First-principles data

[revPBE] Ga3Al3As5Sb in #1: calculated widest gap near the Fermi level = 0.756 eV, calculated gap between filled and empty levels = 0.756 eV
[DFT-PBEsol] Hf3N2O3 in #63, carbon-on-nitrogen substitution, dopant: C, 12.5% (remark: doubtful): net spin moment of the cell = 1 μB, largest spin moment on one atom = 0.369 μB
[PET-MAD-S 1.6 (machine-learned potential)] YScTa2Ga4As4 in #21, neutral arsenic vacancy (14-fold site), 24-atom supercell, elemental reference states: formation energy = 1.69 eV
[DFT (LDA)] Mo3SSe4Te in #8, sheet, 1 layer thick (remark: doubtful): ionization energy = 5.80 eV
[DFT-PBE] ordered Sn0.6Ge0.4 in #127, (100) face, film 8.0 angstroms in thickness: density of states within about 0.2 eV of the Fermi level = 0.429 states/eV per atom
[DFT-PBE] Mg3Cd3S3Te2Se in #157: calculated smallest direct gap = 1.033 eV
[PBEsol+D3(BJ)] CdAlInTe4 in #82: volume = 31.0 Å³/atom
[DFT-PBEsol] MnS2 in Pa-3, neutral Mn vacancy, 24-atom cell: density of states within about 0.4 eV of the Fermi level = 0.610 states/eV per atom, spin polarisation near the Fermi level = -82.56 %, net spin moment of the cell = 8.999 μB, largest spin moment on one atom = 1.438 μB
[DFT-PBEsol] TaWSi4 in Cmmm, (100) surface, 9.1 Å film: work function = 4.32 eV
[DFT-PBEsol] TiSi, (100) film, about 10 Å thick, with Al for the outermost Si: density of states within about 0.2 eV of the Fermi level = 0.695 states/eV per atom
[PET-OMAD-S (machine-learned potential)] Al4P2S3 in #187: elastic constant C44 = 6.04 GPa
[DFT (LDA)] ordered LiMg0.75Cd0.25 in #166, neutral lithium vacancy (next to 1 Cd, 6 Li and 7 Mg), calculated in a cell of 32 atoms: density of states within about 0.4 eV of the Fermi level = 0.377 states/eV per atom
[DFT-PBE] fluorite-type Al2Cu, neutral nitrogen interstitial defect, calculated in a cell of 24 atoms: density of states within about 0.4 eV of the Fermi level = 0.320 states/eV per atom
[BLYP] TiS in #187, (11-20) face, film 8.2 angstroms in thickness (remark: doubtful: it includes the strain energy of another functional's geometry): surface energy = 1.18 J/m2
[DFT-PBEsol] HfCoNiSi2 in #119, (100) face, film 3.7 angstroms in thickness: mean distance to the nearest neighbour = 2.239 Å, distance between the film's outermost nuclei = 3.018 Å, shortest distance between two atoms = 2.189 Å
[DFT-PBEsol] D023 ZrAl3, gallium-on-aluminum substitution (site 2 of 3), dopant: Ga, 16.7%: density of states within about 0.4 eV of the Fermi level = 0.269 states/eV per atom